Calculated properties

r²SCAN+rVV10 gives Na$_{2}$BaHgP$_{2}$ (space group Pmc2$_{1}$, orthorhombic) an enthalpy of formation of -0.68 eV/atom.

DFT (r2SCAN) predicts that La$_{2}$IrSi (space group Amm2, orthorhombic) has a D$_{calc}$ of 8.18 g/cm³, a cohesive energy of 5.74 eV/atom and a DOS at E$_{F}$ of 0.85 per eV per atom.

r²SCAN+rVV10 predicts that Cd5S4Cl2 (space group Cm) has a V/N of 25.9 Å3/atom.

DFT (PBE) predicts that Co$_{2}$As (dicobalt arsenide) (space group P$\bar{6}$2m, hexagonal) has a maximum on-site magnetic moment of 0.91 μ_B, a μ$_{0M}$ of 0.36 T, a spin polarization ratio at the Fermi energy (absolute value) of 86 % and an energy of the lowest non-ferromagnetic order relative to the ferromagnetic state of 18 meV per magnetic atom.

DFT (r2SCAN) predicts that Gd$_{2}$Rh$_{6}$B (space group P4/mmm, tetragonal) has a total magnetic moment per atom of 1.56 μB/atom.

DFT (r2SCAN) gives OsBeSi (space group Pnma) a total magnetic moment per atom of 0.00 μB/atom.

DFT (r2SCAN) predicts that Li2CeN2 (space group P-3m1) has a bulk modulus B$_{0}$ of 118 GPa.

r²SCAN+rVV10 predicts that orthorhombic BaSrHf2Te6 (space group Pmn21) has a calculated energy band gap of 0.09 eV.

r²SCAN+rVV10 gives CaCd2MnTe4 (space group Pmn21) an enthalpy of formation of -0.77 eV/atom.

r²SCAN+rVV10 predicts that BaNi2Ge2 (space group Pnma) has a D$_{calc}$ of 6.60 g/cm³, an energy relative to competing phases of -28 meV per atom, a cohesive energy of 4.56 eV/atom and a DOS at E$_{F}$ of 0.33 per eV per atom.

r²SCAN+rVV10 gives NiMnS$_{2}$ (space group R3m, rhombohedral) a total magnetic moment per atom of 0.78 μB/atom.

r²SCAN+U predicts that Rb$_{8}$Mn$_{4}$F$_{19}$ (space group P4mm, tetragonal) has a total magnetic moment per atom of 0.23 μB/atom.

r²SCAN+D4 gives HSF (space group P$\bar{4}$, tetragonal) an enthalpy of formation of -0.68 eV/atom.

r²SCANh predicts that rhombohedral sodium azide has an enthalpy of formation of -0.10 eV/atom. In the lab, NaN3 (R-3m) shows a formation enthalpy of 21.7 kJ/mol (298.15 K).

HSE06+D3 predicts that RbBiTh2S6 (space group C2/m) has a total magnetic moment per atom of 0.00 μB/atom.

a fit to the RPA's screening (on r²SCAN's bands) predicts that MgH(BH$_{4}$) (space group Pbcm, orthorhombic) has a range-separation parameter of 1.15 Å⁻¹.

DFT (r2SCAN) predicts that ThNi$_{2}$Pt$_{3}$ (space group P6/mmm, hexagonal) has an enthalpy of formation of -0.68 eV/atom.

DFT (r2SCAN) gives Na$_{3}$Mn$_{2}$Sn$_{2}$ (space group P6/mmm, hexagonal) a total magnetic moment per atom of 1.28 μB/atom.

DFT (PBE) predicts that ThCr$_{2}$Si$_{2}$ (space group I4/mmm, tetragonal) has an enthalpy of formation of -0.47 eV/atom.

HSE06+D3 gives LaHBr$_{2}$ (space group P6$_{3}$/mmc, hexagonal) an enthalpy of formation of -1.81 eV/atom.

DFT (r2SCAN) gives MnSiP2 (space group I-42d) a total magnetic moment per atom of 0.00 μB/atom.

DFT (r2SCAN) gives the (112) surface of MgPd2Si2 (space group I4/mmm) an electron work function of 4.57 eV.

HSEsol predicts that Na$_{2}$PdS$_{2}$ (space group Cmc2$_{1}$, orthorhombic) has a calculated energy band gap of 2.03 eV.

r²SCAN with independent particles and HSE06's gap gives LaZnNTe (space group Pna2$_{1}$, orthorhombic) (gap: HSE06, wavelength: 589, thickness: 500) a high-frequency dielectric constant ε$_{∞}$ in the independent-particle approximation of 7.25.